First-principles data

LAK on r²SCAN geometries run on amorphous-phase Ga2O3, Ga atom (bonded to 4 O; 2.77 Å from the defect) at interstitial H (charge +1; as a hydroxyl; nearest metals Ga at 2.5 Å, Ga at 2.7 Å, Ga at 2.8 Å, Ga at 2.8 Å and Ga at 2.8 Å) (remark: such values missed their lab check; a learned potential made the glass) finished: nuclear quadrupole coupling constant C_Q of ⁷¹Ga = 25.5 MHz
LAK on r²SCAN geometries run on amorphous InGaZnO4 of low density (5.24 g/cm³), O atom (bonded to 2 Ga and 2 Zn; 3.57 Å from the defect) at interstitial H (charge +1; as a hydroxyl; nearest metals Zn at 2.4 Å, Zn at 2.5 Å, In at 2.7 Å, Ga at 3.5 Å and In at 3.6 Å) (remark: such values missed their lab check; a learned potential made the glass) finished: C_Q(¹⁷O) = 1.93 MHz
CCSD(T)//ωB97X-D3(BJ) run on gas-phase formation of SiHI2NHNH2 and H2 from SiH2I2 and N2H4 by protonolysis finished: ΔHr(T = 298 K) = -58.9 kJ/mol
binary-encounter-Bethe (BEB) theory on Hartree-Fock orbitals with an ωB97M-V threshold run on gaseous CHF2CH2, name: 2,2-difluoroethyl radical (remark: not checked against measurements) finished: Maxwell-averaged electron ionisation rate coefficient ⟨σv⟩ at Te = 2 eV = 5.7e-17 m³/s, Maxwell-averaged electron ionisation rate coefficient ⟨σv⟩ at Te = 3 eV = 5.2e-16 m³/s, Maxwell-averaged electron ionisation rate coefficient ⟨σv⟩ at Te = 5 eV = 4.2e-15 m³/s, Maxwell-averaged electron ionisation rate coefficient ⟨σv⟩ at Te = 10 eV = 2.8e-14 m³/s
LAK on r²SCAN geometries run on amorphous oxide of In and Zn in the atomic ratio 1:1, In atom (bonded to 6 O at 2.08 to 2.50 Å), undefected host, quenched structure no. 2 (remark: such values missed their lab check, which had only other elements; a learned potential made the glass) finished: ¹¹⁵In NQCC (C_Q) = -248 MHz
transition-state theory on r²SCAN-D4//PBE0-D3(BJ) run on gas-phase reaction Ga(OMe)3 + NH3 → Ga(NH2)(OMe)2 + MeOH (remark: not checked against measurements; the saddle lies below the separated products; the reactants first form a complex; the barrier from the reactants' complex may be much higher) finished: log10 of the rate per molecule in s⁻¹ at a co-reactant partial pressure of 100 Pa and 200 °C = 5.9, log10 of the rate per molecule in s⁻¹ at a co-reactant partial pressure of 100 Pa and 300 °C = 5.3, log10 of the rate per molecule in s⁻¹ at a co-reactant partial pressure of 100 Pa and 400 °C = 4.9
RPBE//rev-vdW-DF2 run on surface reaction CoCl2* + H* ⟶ CoCl* + HCl* on the Co(0001) slab (remark: this method puts whole depositions too far uphill) finished: reaction energy at infinite separation of the adsorbed species = 1.38 eV
rev-vdW-DF2 on r²SCAN+rVV10 geometries run on hydrogenated amorphous silicon nitride (SiN:H) with 20% H (modelled as Si44N62H26), reaction Si-H + H2O → Si-OH + H2 of one molecule with one Si-H bond, at the bond with the lowest transition state found (remark: barely checked against measurements; the glass is a bond-switching model; probably about 0.2 eV too low, to judge by coupled cluster on molecules) finished: ETS − E(lowest state of the molecule beside the bond) = 0.47 eV
PBEsol run on carbon diffusing along a symmetric Σ3 (111)[1-10] tilt boundary in FCC rhodium (remark: the same calculation in r2SCAN missed its lab check) finished: Q ∥ [1-10] (incl. any defect formation) = 1.58 eV, Q ∥ [11-2] (incl. any defect formation) = 1.58 eV, activation energy in the easiest direction minus the bulk value = -0.24 eV, activation energy in the easiest direction minus the bulk value, plus the segregation energy = -0.24 eV
HSE06-D3(BJ)//r²SCAN+rVV10 run on a-SiO2 with 4.1 Si-CH3 groups/nm², etch step (*O)2Si(CH3)2 + HF(g) → (*O)2SiF(CH3) + CH4(g) (HF replacing CH3), Si site, starting coordination 2 O (1.64, 1.65 Å) + 2 C (1.84, 1.85 Å), rupture of the 1.84 Å bond, lateral cell area 1.45 nm² (remark: r2SCAN+rVV10 missed its lab check on barriers; may include the release of crowding strain; one patch of a glass that a learned potential made; one site of one small amorphous model) finished: energy barrier from the adsorbed reactants to the transition state = 1.93 eV, relative TS energy (separated reactants = 0) = 1.54 eV, E(TS) − E(adsorbed products) = 3.81 eV
r²SCAN+rVV10 run on SrTiO3 in its perovskite form, (001) film coherently strained to CaRuO3, space group I4cm, pseudocubic axes with a ≤ b (remark: not checked against measurements; omits the quantum motion that keeps real SrTiO3 non-polar) finished: average a-axis polar displacement of titanium atoms = 0.000 Å, average polar displacement of Ti along b = 0.000 Å, mean polar displacement Δ_Ti along c = 0.111 Å
r2SCAN run on amorphous phase of In-Ga-Zn-O with 1:4:1 cation stoichiometry, Ga atom (bonded to 4 O; 3.03 Å from the defect) at an O vacancy holding one H (charge -1; as H on metal; the missing O was bonded to 1 In and 2 Ga; nearest metals Ga at 1.7 Å, In at 1.8 Å, Ga at 2.3 Å, Ga at 3.2 Å and Ga at 3.3 Å) (remark: such values missed their lab check; a learned potential made the glass; metals trap two of the electrons, and in HSE06 such forms are almost never as stable as charge +1) finished: nuclear quadrupole coupling constant C_Q of ⁷¹Ga = 17.9 MHz, asymmetry ηQ of the quadrupole coupling tensor = 0.76
DD-RSH-CAM run on Al7GaN8 [Cm, no. 8], interstitial B (B_i), alloy with an ordered atomic arrangement (remark: a lower state may be missing; this method missed its lab check) finished: maximum stable charge state, q_max = 3 e
PBE0-D3(BJ)//ωB97X-D3(BJ) run on gas-phase ion-pair formation e⁻ + MoPhCl5 → MoCl5⁻ + Ph⁺ + e⁻ (remark: not checked against measurements) finished: thermodynamic threshold (T = 0 K) = 4.89 eV
optB88-vdW//rev-vdW-DF2 run on adsorbed cyclo[C(C(C)(CH3))CCHC(CH3)(O)CHCH] on the Ru(10-11) surface (remark: the same calculation in rev-vdW-DF2 missed its lab check) finished: formation energy w.r.t. CH4(g) + H2O(g) + H2(g) = 7.87 eV
B3LYP-D4/C-PCM run on the first transition state in the aqueous cleavage of the Si-O bond of Si(CH3)-O at a corner of the cage Si4O6, whose other corners bear H (a cluster model of a low-k organosilicate) by HF2⁻, 3 further explicit waters, etchant at 1 mol/L, associative path; at this point: Si-F forms finished: r(Si–O_leaving) = 1.682 Å, magnitude of the imaginary vibrational frequency = 115 cm-1, interatomic distance r(Si-F) for the developing bond = 2.177 Å, angle between the incoming and leaving groups at the reaction center = 82 °